Simulation summary

monoclinic Cr2FeNaO8 (C2/m) by r2SCAN+U -> V/N 13.4 Å3/atom